Compound & Case & Functional & Remark & Result \\
\hline
Ti(CH3)Cl3 + Si2H6 → Ti(SiH3)(CH3)Cl2 + SiH3Cl (silylation, gas phase) & - & PW6B95-D3(BJ)//ωB97X-D3(BJ) & not checked against measurements & ΔH of reaction at 298 K 95.2 kJ/mol \\
gaseous RuF2Cl⁻ & anion of: chlorodifluororuthenium & ωB97M-V//ωB97X-D3(BJ) & - & multiplicity of the electronic ground state 5 \\